First-principles data

formula, case, method, remark, mean initial-state O 1s binding-energy shift (relative to the same atoms without the defect) [eV]
amorphous InGaZnO4 of low density (4.75 g/cm³), "11 non-hydroxyl O atoms (those within 4 Å of the defect) at interstitial H (charge +1; as a hydroxyl; nearest metals Zn at 2.3 Å, Zn at 2.4 Å, In at 2.6 Å, Zn at 2.7 Å and Ga at 2.9 Å)", r2SCAN, "not checked against measurements; a learned potential made the glass; without the cell's charged background, about 0.2 eV higher per unit of positive charge", 0.22